Simulation summary

At the GFN1-xTB (tight binding) level, trigonal GeO8Ti3 (space group No. 149) (-1.5% uniaxial deformation along [0001]) shows a lowest zone-centre optic mode frequency (negative when imaginary) of -49.07 cm^-1.
According to PBE+D3(BJ), Cu2PI (space group P-6m2) (at 3 GPa) has an atomic volume of 21 Å³ per atom.
At the SevenNet-0 (machine-learned potential) level, rhombohedral AlBi2FeO6 (space group No. 146) (remark: not the ground state; without LO-TO splitting) shows a top zone-centre optical mode of 601 cm^-1.
At the DFT (PBE) level, monoclinic O6SnSr2Zr (space group No. 12) shows a density ρ of 5.751 g/cm3, an average nearest-neighbor distance of 2.174 Å, a lattice parameter a of 10.04 Å, a lattice parameter b of 5.818 Å, a lattice constant c of 5.835 Å and a conventional unit-cell parameter β of 125.4 °.
According to PET-MAD-S 1.6 (machine-learned potential), orthorhombic Al6NbW2 (space group No. 21) has an atomic volume of 16 Å³ per atom.
At the PET-MAD-S 1.6 (machine-learned potential) level, tetragonal Ge2LaPd2 (space group No. 139) shows an atomic volume of 19 Å³ per atom.
At the PET-OMat-S (machine-learned potential) level, tetragonal AlCoCuTa (space group No. 99) shows a C44 of 118.1 GPa, a Hill-averaged Poisson ratio of 0.307, a longitudinal sound speed in the polycrystalline material of 5.094 km s⁻¹, an isotropic aggregate VS of 2.688 km s⁻¹ and a Debye temperature from elastic constants of 376.2 K.
According to GFN1-xTB (tight binding), hexagonal MoS2Se2W (space group No. 187) ((0001) biaxial strain, ε = -1.5%) (remark: doubtful: it relaxed to a cell whose proportions differ from the given one's by over 8%) has an atomic volume of 18 Å³ per atom.
According to DFT (PBEsol), orthorhombic Ba2FeO6V (space group No. 25) (-2.4% uniaxial deformation along [100]) has a maximum first-shell V–neighbour separation r_max of 1.907 Å and a mean lateral strain ε_lat of 1.067 %.
At the DFT (PBE) level, V2SiGe3 (space group Amm2) shows an atomic volume of 14 Å³ per atom.
According to RPBE, trigonal CoCrTa (space group No. 156) has a computed band-gap energy of 0.0 eV.
At the r2SCAN meta-GGA level, monoclinic BCaNaO3 (space group No. 15) (remark: doubtful) shows a directional harmonic mean hole mass ⟨1/mh*⟩⁻¹ of 1.893 m0.